First-principles data

gas-phase electron-impact dissociative ionization HfF4(C2H4) + e⁻ → C2H4⁺ + HfF4 + 2e⁻ by PBE0-D3(BJ)//ωB97X-D3(BJ) (remark: not checked against measurements) → 0 K thermochemical limit for the reaction 10.53 eV
gas-phase dissociative electron attachment e⁻ + SnMe3(NMe2) → SnMe2(NMe2) + CH3⁻ by B2GP-PLYP-D3(BJ)//ωB97X-D3(BJ) (remark: not checked against measurements) → 0 K thermochemical limit for the reaction 2.79 eV
the gas-phase dissociative ionization e⁻ + SiEt(OMe) → SiEt + OCH3⁺ (rearranged) + 2 e⁻ by CCSD(T)//ωB97X-D3(BJ) (remark: not checked against measurements) → 0 K thermochemical limit for the reaction 11.88 eV
OsH2 + H⁺ + 2e⁻ channel in the electron ionization of gas-phase OsH3 by B2GP-PLYP-D3(BJ)//ωB97X-D3(BJ) (remark: not checked against measurements) → 0 K thermochemical limit for the reaction 16.51 eV
gas-phase electron–TaO2(OH) collision process yielding the TaO(OH)⁺ fragment ion, a neutral O atom and 2 free electrons by CCSD(T)//ωB97X-D3(BJ) (remark: not checked against measurements) → 0 K thermochemical limit for the reaction 14.22 eV
gas-phase dissociative ionization e⁻ + GeH2(iBu) → GeH2⁺ (as loosely held pieces) + iBu + 2 e⁻ by CCSD(T)//ωB97X-D3(BJ) (remark: not checked against measurements) → 0 K thermochemical limit for the reaction 10.97 eV
F⁻ production by DEA to gas-phase PdF2 with PdF as the neutral fragment by B2GP-PLYP-D3(BJ)//ωB97X-D3(BJ) (remark: not checked against measurements; a ground state's spin is unsure) → 0 K thermochemical limit for the reaction -0.42 eV
gas-phase dissociative ionization e⁻ + AlMe(SiMe3) → Al(SiMe3)⁺ + CH3 + 2 e⁻ by CCSD(T)//ωB97X-D3(BJ) (remark: not checked against measurements) → 0 K thermochemical limit for the reaction 8.80 eV
the gas-phase ion-pair formation e⁻ + TaFCl → TaCl⁺ + F⁻ + e⁻ by B2GP-PLYP-D3(BJ)//ωB97X-D3(BJ) (remark: not checked against measurements; a ground state's spin is unsure) → 0 K thermochemical limit for the reaction 10.73 eV
RhF(g) + e⁻ → Rh⁻(g) + F(g) by PBE0-D3(BJ)//ωB97X-D3(BJ) (remark: not checked against measurements; an atom's spin-orbit lowering may be too small) → 0 K thermochemical limit for the reaction 2.94 eV
gas-phase dissociative electron attachment e⁻ + WF6(NHMe2) → WF6⁻ + HNMe2 by r2SCAN-D4//ωB97X-D3(BJ) (remark: not checked against measurements) → 0 K thermochemical limit for the reaction -1.99 eV
the gas-phase dissociative ionization e⁻ + CH2FCH2 → C2H4 + F⁺ + 2 e⁻, parent molecule: 2-fluoroethyl radical by r2SCAN-D4//ωB97X-D3(BJ) (remark: not checked against measurements) → 0 K thermochemical limit for the reaction 19.79 eV
gas-phase dissociative ionization e⁻ + IrCp(CO)2 → IrCp(CO) + CO⁺ + 2 e⁻ by PBE0-D3(BJ)//ωB97X-D3(BJ) (remark: not checked against measurements; a ground state's spin is unsure) → 0 K thermochemical limit for the reaction 17.08 eV
gas-phase dissociative electron attachment e⁻ + AsHPh → AsPh⁻ + H by B2GP-PLYP-D3(BJ)//ωB97X-D3(BJ) (remark: not checked against measurements) → 0 K thermochemical limit for the reaction 1.59 eV
the gas-phase ion-pair formation e⁻ + MoCpH(CO)3 → MoCpH(CO)2⁻ + CO⁺ + e⁻ by r2SCAN-D4//ωB97X-D3(BJ) (remark: not checked against measurements) → 0 K thermochemical limit for the reaction 14.30 eV
gas-phase dissociative ionization e⁻ + ZnMe(StBu) → ZnMe + StBu⁺ (rearranged) + 2 e⁻ by PBE0-D3(BJ)//ωB97X-D3(BJ) (remark: not checked against measurements) → 0 K thermochemical limit for the reaction 9.70 eV